{"compound": "tetragonal (P42/nmc) HfO2 with Ce on 12.5% of the cation sites", "system": "clamped to the polar phase's (111) plane at +2% biaxial strain, in its own lowest orientation, one quasi-random Hf28Ce4O64 cell", "method": "r2SCAN+rVV10", "remark": "not checked against measurements; the tetragonal cell is distorted, and is tetragonal only on average", "calculated E_g (counting any defect levels) [eV]": 2.30}
{"compound": "a-In–Ga–Zn–O with cation ratio In:Ga:Zn = 1:1:2", "system": "In atom (neighbours O at 2.10, 2.11, 2.27 and 2.31 Å; nearest metal Zn at 3.11 Å; 1.95 Å from the defect) with the most spin in its sphere at an O vacancy (charge +1; the missing O was bonded to 2 In and 2 Zn; nearest metals In at 2.0 Å, Zn at 2.0 Å, In at 2.5 Å, Zn at 2.6 Å and Zn at 3.5 Å)", "method": "HSE06 on r2SCAN geometries", "remark": "a learned potential made the glass; this form is never the stable one in HSE06", "s contribution to the local spin moment in the PAW sphere [electrons]": 0.174, "p-electron spin moment of the atom within its PAW sphere [electrons]": 0.111, "d contribution to the atomic spin moment inside the PAW sphere [electrons]": 0.002}
{"compound": "CoCp(CO)2 adsorbed on Si0.5Ge0.5(100)-(2×1), with one H on each dimer atom", "system": "molecular adsorbate, areal density 0.82 nm⁻²", "method": "ωB97M-V//r2SCAN+rVV10", "remark": "not checked against measurements; one random arrangement of the alloy", "E_ads (negative for stable adsorption) [eV]": -0.51}
{"compound": "amorphous Si3N4 with 4.3 NH2 and 4.3 NH per nm²", "system": "reaction Mo(CO)6 → MoC6O6(NH2)* (in which the surface's Si-N bond parts, with what it took from the surface in brackets) at a full inhibitor layer of methanesulfonic acid (bound by MeSO3H + NH2* → CH3SO3* + NH3; 3.4 per nm²), 1.16 nm² cell", "method": "optB88-vdW//r2SCAN+rVV10", "remark": "not checked against measurements; its edge-sharing tetrahedra may be unusually reactive; one patch of a glass that a learned potential made; the slab has a lower form", "reaction energy from the separated reactants to the adsorbed products [eV]": 0.28}
{"compound": "reaction RhO(EtCp)* → RhO* + (EtCp)* on Rh(111)", "method": "harmonic transition-state theory on rev-vdW-DF2", "remark": "this method missed its lab check on barriers; DFT didn't follow the whole path", "200 °C forward rate constant, log10(k/s⁻¹)": 4.0, "300 °C forward rate constant, log10(k/s⁻¹)": 5.4, "400 °C forward rate constant, log10(k/s⁻¹)": 6.4, "base-10 logarithm of the per-site reverse rate constant in s⁻¹ at 300 °C and unit coverages": 7.0}
{"compound": "gas-phase reaction Si(CH3)2(N(CH3)2)2 + Si(CH3)(OSiH3)3 → Si(CH3)3(N(CH3)2) + Si(OSiH3)3(N(CH3)2)", "system": "second reactant: a molecular model of a methyl; surface modeled: a low-k organosilicate", "method": "transition-state theory with Eckart tunneling on ωB97M-V//ωB97X-D3(BJ)", "remark": "not checked against measurements", "log10 of the reaction efficiency k/k_coll at 100 °C in the high-pressure limit": -41.2, "log10 of the reaction efficiency k/k_coll at 200 °C in the high-pressure limit": -34.4, "log10 of the reaction efficiency k/k_coll at 300 °C in the high-pressure limit": -30.0, "log10 of the reaction efficiency k/k_coll at 400 °C in the high-pressure limit": -26.8}
{"compound": "an isolated pair of neutral Se and Nb atoms", "system": "lowest electronic state found, relative to the separate atoms", "method": "scalar-relativistic Hartree-Fock", "remark": "not checked against measurements", "interaction energy at a separation of 1.3 Å [eV]": 50.83, "interaction energy at a separation of 1.4 Å [eV]": 33.29, "interaction energy at a separation of 1.5 Å [eV]": 21.16, "interaction energy at a separation of 1.6 Å [eV]": 12.93, "interaction energy at a separation of 1.8 Å [eV]": 3.583, "interaction energy at a separation of 2 Å [eV]": -0.418}
{"compound": "a-InGaZnO4", "system": "O atom (bonded to 1 In, 1 Ga and 1 Zn; to 1 In, 1 Ga and 2 Zn without the defect; 1.64 Å from the defect) at interstitial H (charge +1; as a hydroxyl; nearest metals Zn at 2.3 Å, Zn at 2.4 Å, Zn at 2.5 Å, In at 2.5 Å and In at 2.7 Å)", "method": "LAK on r2SCAN geometries", "remark": "such values missed their lab check; a learned potential made the glass", "C_Q (e²qQ/h) of ¹⁷O [MHz]": 2.24}
{"compound": "gas-phase dissociation Zr(NHMe)4⁺ → Zr(NHMe)3 + NHMe⁺ (rearranged)", "method": "ωB97M-V//ωB97X-D3(BJ)", "remark": "not checked against measurements", "dissociation energy at 0 K [eV]": 2.65}
{"compound": "α-quartz SiO2", "system": "Sn-O pair (Sn_Si–O_i), charge 0, atom: O with 1 O at 1.52 Å and 1 Sn at 1.97 Å, part of the defect", "method": "HSE06 ΔSCF on r2SCAN geometries", "remark": "such values missed their lab check", "O 1s binding energy shift with respect to the pristine bulk [eV]": 0.63}
{"compound": "free-standing (100) slab of monoclinic (P21/c) HfO2 with 6 cation layers", "system": "adsorbate-free", "method": "r2SCAN+rVV10", "remark": "not checked against measurements; the k-mesh can miss a band edge", "bulk-referenced electron affinity (average of the two surfaces) [eV]": 3.38}
{"compound": "amorphous Al2O3 surface at a coverage of 7.2 OH per nm²", "system": "Cl atom (bonded to Ta; accepting an H bond from O; one of 4 alike) of intact adsorbed TaCl5, surface concentration Γ = 0.90 nm⁻²", "method": "r2SCAN ΔSCF on r2SCAN+rVV10 geometries", "remark": "not checked against measurements; one small patch, and a learned potential made the glass; the surface is metastable, as it has a lower form; a bond of the surface opens", "Cl 2p3/2 core-level shift relative to Cl bonded to Ta in gas-phase TaCl5 (heavy-atom neighbor at 2.27 Å) [eV]": -2.98, "initial-state part of the Cl 2p3/2 shift (relative to Cl bonded to Ta in gaseous TaCl5, 2.27 Å from its heavy neighbour) [eV]": -2.22, "final-state (screening) part of the Cl 2p3/2 shift (relative to Cl bonded to Ta in gaseous TaCl5, 2.27 Å from its heavy neighbour) [eV]": -0.76}
{"compound": "oxygen vacancy in 1:3:6 amorphous In-Ga-Zn oxide (In:Ga:Zn cation ratio)", "system": "structure 2, 154 atoms per cell", "method": "r2SCAN meta-GGA", "remark": "a learned potential made the glass; not checked against measurements; the RPA puts such levels lower in energy; corrected for the glass's own relaxation", "thermodynamic (+2/0) level measured downwards from the conduction band minimum, with the site optimized separately for each charge state [eV]": -0.33}
{"compound": "SiHI2_ads → SiHI_ads + I_ads on silicon-terminated CoSi2(111)", "method": "optB88-vdW//rev-vdW-DF2", "remark": "not checked against measurements", "reaction energy with each species adsorbed separately [eV]": -0.36}
{"compound": "diamond-cubic Ge", "space_group": "No. 227", "system": "P-P pair (PGe–PGe), lowest-energy structure taken separately for each charge", "method": "HSE06 hybrid DFT", "remark": "the pair may not be bound; a charge isn't stable at this strain", "E_v-referenced +2/+1 charge-state transition energy at +2% biaxial strain in the (001) plane, most favourable orientation [eV]": -0.020}
{"compound": "hydroxyl-terminated MgO(111) with 13.1 bridging OH groups per square nanometer", "system": "C atom (in C2F3O2; bonded to 2 O and C) of the adsorbed product of the step OH* + CF3COOH → O2CCF3* + H2O, surface concentration Γ = 1.09 nm⁻²", "method": "r2SCAN ΔSCF on r2SCAN+rVV10 geometries", "remark": "not checked against measurements; the product may have lower forms", "initial-state contribution to the C 1s core-level shift relative to C bonded to 2 O and C in gas-phase CF3COOH [eV]": -2.35}
{"compound": "clean Ir(111)", "system": "Si atom (bonded to 2 H and 2 I) of intact adsorbed SiH2I2, surface concentration Γ = 0.98 nm⁻²", "method": "PBEsol ΔSCF on r2SCAN+rVV10 geometries", "remark": "its lab check passed, but had no case like this; at best metastable, as a reacted form is lower", "E_B(Si 2p3/2) (E_F = 0, calibrated to one experimental line) [eV]": 100.90}
{"compound": "amorphous In-Zn-O with In:Zn = 1:5", "system": "O atom (bonded to 2 In and 2 Zn at 1.98 to 2.19 Å), quenched structure 2, no defects", "method": "HSE06 on r2SCAN geometries", "remark": "such values missed their lab check; a learned potential made the glass", "C_Q (e²qQ/h) of ¹⁷O [MHz]": -2.52}
{"compound": "an adatom of Te on free-standing monolayer 2H-WTe2", "method": "r2SCAN+rVV10", "remark": "not checked against measurements", "uncharged defect formation energy with solid tellurium as the reservoir [eV]": 1.18}
{"compound": "LiIrGa2", "space_group": "No. 225", "method": "TASK", "remark": "not checked against measurements", "A_FS (sum of spin-up and spin-down) [Å⁻²]": 36.3, "mean Fermi velocity v_F [×10⁵ m/s]": 10.4, "density of states at the Fermi level [states/(eV atom)]": 0.322}
{"compound": "the reaction CH3NCH2* → CH3NCH* + H* on Ni/Si-terminated NiSi(010) (axes b < a < c)", "method": "harmonic transition-state theory on optB88-vdW//rev-vdW-DF2", "remark": "the same calculation in rev-vdW-DF2 missed its lab check on barriers", "200 °C forward rate constant, log10(k/s⁻¹)": 4.8, "300 °C forward rate constant, log10(k/s⁻¹)": 6.4, "400 °C forward rate constant, log10(k/s⁻¹)": 7.4, "base-10 logarithm of the per-site reverse rate constant in s⁻¹ at 300 °C and unit coverages": 6.7, "common logarithm of the reaction probability per molecule striking the surface from the gas at 300 °C": 0.0}
{"compound": "gaseous ZnMe(NiPr2)⁻", "system": "doublet, anion of: (diisopropylamido)(methyl)zinc", "method": "ωB97X-D3(BJ)", "remark": "the ion is at best metastable", "energy of zero-point vibrations [eV]": 6.212}
{"compound": "clean Mo(110)", "system": "reaction SiMe3(NMe2) → SiC4H12N* + CH3* (SiMe3(NMe2) = (dimethylamino)trimethylsilane), 1.12 nm² surface unit cell, gas-phase pressure of 10 Pa", "method": "transition-state theory on r2SCAN+rVV10", "remark": "this method missed its lab check on sticking probabilities; the product can fall back, so it assumes a further step that takes 1 s; with estimated vibrations", "base-10 logarithm of the per-site net rate in s⁻¹ at 150 °C, assuming no competing reactions": 4.4, "base-10 logarithm of the per-site net rate in s⁻¹ at 250 °C, assuming no competing reactions": 4.2, "base-10 logarithm of the per-site net rate in s⁻¹ at 350 °C, assuming no competing reactions": 3.2, "base-10 logarithm of the per-site net rate in s⁻¹ at 450 °C, assuming no competing reactions": 0.7}
{"compound": "gas-phase reaction CoCp(cod) + H2 → CoH(cod) + CpH", "system": "cod: 1,5-cyclooctadiene", "method": "r2SCAN-D4//PBE0-D3(BJ)", "remark": "not checked against measurements; a ground state's spin is unsure", "ΔH_rxn at 298 K [kJ/mol]": 247.6}